La2Rh3Zn (P6_3/mmc)
functional: HSE06 hybrid DFT
remark: doubtful: it includes the strain energy of another functional's geometry
energy of formation: -0.79 eV per atom

FeCo2Ni2 (R3m)
functional: MACE-MPA-0 (machine-learned potential)
energy of formation: 0.03 eV per atom

Hf4Ir4Co2Ni2AlGa3 (Fmm2)
functional: r2SCAN meta-GGA
remark: doubtful: it includes the strain energy of another functional's geometry
energy of formation: -0.77 eV per atom

Hf2ZrPdNiCuAl3 (Pm)
functional: PET-OMat-S (machine-learned potential)
energy of formation: -0.59 eV per atom

Zn2Mo3O8 (P6_3mc)
functional: DFT (PBEsol)
remark: doubtful: this method may have relaxed the cell to another structure than the given one
energy of formation: -1.86 eV per atom

YTaGe (P4/nmm)
functional: r2SCAN meta-GGA
energy of formation: -0.68 eV per atom

AgFeI4 (I-4)
functional: PET-OMat-S (machine-learned potential)
remark: not the ground state
energy of formation: -0.37 eV per atom

BeCd4Se4S (I-4)
functional: r2SCAN meta-GGA
energy of formation: -0.78 eV per atom

B3AlNAs3 (Amm2)
functional: r2SCAN meta-GGA
energy of formation: -0.23 eV per atom

LaY4 (R-3m)
functional: HSE06 hybrid DFT
remark: doubtful: it includes the strain energy of another functional's geometry
energy of formation: 0.05 eV per atom

Sc4SiGe3 (Cm)
functional: DFT (PBEsol)
energy of formation: -0.90 eV per atom

Ta2CrS5Se (Cm)
functional: DFT-LDA
remark: doubtful: it includes the strain energy of another functional's geometry
energy of formation: -0.98 eV per atom

CeIr2Ge2 (P4/nmm)
functional: DFT (PBEsol)
energy of formation: -0.77 eV per atom

tin(IV) sulfide (Fd-3m)
functional: MACE-MPA-0 (machine-learned potential)
energy of formation: -0.39 eV per atom
experiment: SnS2 (P-3m1): formation enthalpy -0.53049 eV/atom (298 K)

scandium sesquitelluride (Fddd)
functional: DFT (PBEsol)
energy of formation: -1.23 eV per atom

Co2NiPd5 (P2/m)
functional: MACE-MPA-0 (machine-learned potential)
energy of formation: 0.06 eV per atom

V-phase Sc2AlSi2
functional: HSE06 hybrid DFT
remark: doubtful: it includes the strain energy of another functional's geometry
energy of formation: -0.76 eV per atom

W2ReS4Se2 (Cm), nanosheet, 1 ML
functional: HSE06+D3(BJ)
remark: doubtful: it includes the strain energy of another functional's geometry
energy of formation: -0.52 eV per atom

Zr2PtGe2 (C2/m)
functional: DFT (PBEsol)
energy of formation: -0.95 eV per atom

keithconnite (Pd20Te7)
functional: mBEEF
remark: doubtful: it includes the strain energy of another functional's geometry
energy of formation: -0.39 eV per atom

Zr3MoV2Si3 (Amm2)
functional: DFT (PBEsol)
energy of formation: -0.70 eV per atom

Pd5BiSe2 (I4/mmm)
functional: r²SCAN-L
remark: doubtful: it includes the strain energy of another functional's geometry
energy of formation: -0.24 eV per atom

Co3NiSiGe (Pmn2_1)
functional: HSE06 hybrid DFT
remark: doubtful: it includes the strain energy of another functional's geometry
energy of formation: -0.24 eV per atom

Bi5SbS4Te5 (Cm), nanosheet, 1 ML
functional: PET-OMat-S+D3(BJ) (machine-learned potential)
energy of formation: -0.21 eV per atom

RuNiCu (Imm2)
functional: MACE-MPA-0 (machine-learned potential)
energy of formation: 0.21 eV per atom

Pt8In (I4/mmm)
functional: HSE06 hybrid DFT
energy of formation: -0.24 eV per atom

SrGa6 (P4/mmm)
functional: r²SCAN-L
remark: doubtful: it includes the strain energy of another functional's geometry
energy of formation: -0.29 eV per atom

Ta3NbRu5Co (Cm)
functional: PET-OMat-S (machine-learned potential)
energy of formation: -0.26 eV per atom

K2RuCl4Br2 (I4/mmm)
functional: PET-OMat-S (machine-learned potential)
energy of formation: -1.29 eV per atom

SrMg2InSn (I4mm)
functional: r2SCAN meta-GGA
energy of formation: -0.48 eV per atom

NbNiAl2 (I-4m2)
functional: SCAN
energy of formation: -0.31 eV per atom

CsPbInCl6 (P312)
functional: rev-vdW-DF2
remark: doubtful: it includes the strain energy of another functional's geometry
energy of formation: -1.47 eV per atom